DFT results

PBE0-D3(BJ)/SMD//B3LYP-D4 predicts that the aqueous cleavage of the Zn-O bond of Zn(OH)(H2O)2-OZn(OH)(H2O)2 (a cluster model of an oxide of In, Ga, Zn or Sn, such as IGZO or ITO) by H2PO4⁻ (3 further explicit waters, etchant at 1 mol/L, a path on which the metal first binds the new group) (remark: this method missed its lab check; the change with temperature is unreliable; the metal has fewer neighbors than in many solids, so may react far more easily than its film; the metal may hold too few waters; ωB97M-V's barriers on metals are below measured ones; forms with a further bridge, which can be much lower, were left out) has a log10 of the Eyring rate per bond in s⁻¹ (80 °C, 1 mol/L of etchant) of 9.8 and a log10 of the Eyring rate per bond in s⁻¹ (160 °C, 1 mol/L of etchant) of 10.4.
LC-ωPBE-D3(BJ)/SMD//B3LYP-D4 gives the aqueous cleavage of the Si-O bond of Si(OH)2-O in the ring Si(OH)2O(SiH2O)3 (a cluster model of SiO2) by F⁻ with NH4⁺ (3 further explicit waters, etchant at 1 mol/L, its parts already together, associative path) (remark: this method missed its lab check; the change with temperature is unreliable) a log10 of the Eyring rate per bond in s⁻¹ (80 °C, 1 mol/L of preassociated etchant) of 1.2.
LC-ωPBE-D3(BJ)/SMD//B3LYP-D4 predicts that the aqueous cleavage of the Ge-Si bond of GeH2(SiH3)-SiH3 (a cluster model of SiGe) by HF2⁻ (6 further explicit waters, etchant at 1 mol/L, direct path with no adduct) (remark: this method missed its lab check; the change with temperature is unreliable; ωB97M-V's barriers for Ge and SiGe are far above those from measured etch rates) has a log10 of the Eyring rate per bond in s⁻¹ (80 °C, 1 mol/L of etchant) of -13.7.
ωB97M-V/C-PCM//B3LYP-D4 gives H3PO4-mediated Sn–O bond scission in aqueous Sn(OH)3-OSn(OH)2CH3 (a molecular model of a tin-oxo photoresist) (3 further explicit waters, etchant at 1 mol/L, a path on which the metal first binds the new group) (remark: this method missed its lab check; the change with temperature is unreliable; rough, as its top isn't a saddle; the metal has fewer neighbors than in many solids, so may react far more easily than its film; the metal may hold too few waters; ωB97M-V's barriers on metals are below measured ones; forms with a further bridge, which can be much lower, were left out) a log10 of the Eyring rate per bond in s⁻¹ (80 °C, 1 mol/L of etchant) of 5.2 and a log10 of the Eyring rate per bond in s⁻¹ (160 °C, 1 mol/L of etchant) of 6.5.
r²SCAN-D4/SMD//B3LYP-D4 gives Ga-O bond breaking by H3PO4(aq) in Ga2O3 modeled as a GaCl2(H2O)-OGa(OH)2(H2O) cluster (3 further explicit waters, etchant at 1 mol/L, a path on which the metal first binds the new group) (remark: this method missed its lab check; the change with temperature is unreliable; a structure keeps a stray imaginary mode; the metal has fewer neighbors than in many solids, so may react far more easily than its film; the metal may hold too few waters; ωB97M-V's barriers on metals are below measured ones; forms with a further bridge, which can be much lower, were left out) a log10 of the Eyring rate per bond in s⁻¹ (80 °C, 1 mol/L of etchant) of 7.7 and a log10 of the Eyring rate per bond in s⁻¹ (160 °C, 1 mol/L of etchant) of 8.6.
LC-ωPBE-D3(BJ)/SMD//B3LYP-D4 gives the wet-etch reaction in which aqueous HF2⁻ breaks the Si-Si bond of silicon modeled as a SiF3-SiH2OH cluster (3 further explicit waters, etchant at 1 mol/L, associative path) (remark: this method missed its lab check; the change with temperature is unreliable) a log10 of the Eyring rate per bond in s⁻¹ (80 °C, 1 mol/L of etchant) of 1.4.
PBE0-D3(BJ)/SMD//B3LYP-D4 predicts that aqueous H2O2 oxidation of Si–H in Si(OSiH3)2(SiH3)-H with NH3 present, a native-oxide-on-silicon cluster model (3 further explicit waters, etchant at 1 mol/L, its parts already together, multistep oxidation) (remark: this method missed its lab check; the change with temperature is unreliable) has a log10 of the Eyring rate per bond in s⁻¹ (80 °C, 1 mol/L of preassociated etchant) of 2.0.
ωB97M-V/C-PCM//B3LYP-D4 gives H3O⁺-assisted hydrolysis of Si(OH)3–N(CH3)SiH3 (a cluster mimicking SiCN) at the Si–N bond in water (3 further explicit waters, etchant at 1 mol/L, associative path) (remark: this method missed its lab check; the change with temperature is unreliable; ωB97M-V's Si-N barriers are far below those from measured etch rates) a log10 of the Eyring rate per bond in s⁻¹ (80 °C, 1 mol/L of etchant) of 6.8 and a log10 of the Eyring rate per bond in s⁻¹ (160 °C, 1 mol/L of etchant) of 6.1.
PBE0-D3(BJ)/SMD//B3LYP-D4 gives the aqueous Si-Si bond oxidation reaction Si(OH)3-SiH2SiH3 + H2O2 (cluster model of silicon) (3 further explicit waters, etchant at 1 mol/L, multistep oxidation) (remark: this method missed its lab check; the change with temperature is unreliable) a log10 of the Eyring rate per bond in s⁻¹ (80 °C, 1 mol/L of etchant) of -1.8.
LC-ωPBE-D3(BJ)/SMD//B3LYP-D4 predicts that the aqueous cleavage of the Ge-Ge bond of Ge(OH)-Ge at a corner of a ten-atom cage cut from germanium and capped with H, as on a (111) face (a cluster model of germanium) by F⁻ (3 further explicit waters, etchant at 1 mol/L, direct path with no adduct) (remark: this method missed its lab check; the change with temperature is unreliable; ωB97M-V's barriers for Ge and SiGe are far above those from measured etch rates) has a log10 of the Eyring rate per bond in s⁻¹ (80 °C, 1 mol/L of etchant) of -12.2.
r²SCAN-D4/SMD//B3LYP-D4 gives the aqueous cleavage of the Si-N bond of SiF3-N(SiH3)2 (a cluster model of silicon nitride) by H3PO4 (4 further explicit waters, etchant at 1 mol/L, associative path) (remark: this method missed its lab check; the change with temperature is unreliable; ωB97M-V's Si-N barriers are far below those from measured etch rates) a log10 of the Eyring rate per bond in s⁻¹ (80 °C, 1 mol/L of etchant) of 7.5 and a log10 of the Eyring rate per bond in s⁻¹ (160 °C, 1 mol/L of etchant) of 6.5.
PBE0-D3(BJ)/SMD//B3LYP-D4 gives TaO(OH)2–OTaO(OH)2 + H2O (aqueous Ta–O cleavage assisted by NH3, Ta2O5 cluster model) (3 further explicit waters, etchant at 1 mol/L, hydrolysis) (remark: this method missed its lab check; the change with temperature is unreliable; rough, as its top isn't a saddle; the metal has fewer neighbors than in many solids, so may react far more easily than its film; the metal may hold too few waters; ωB97M-V's barriers on metals are below measured ones; forms with a further bridge, which can be much lower, were left out) a log10 of the Eyring rate per bond in s⁻¹ (80 °C, 1 mol/L of etchant) of 3.9.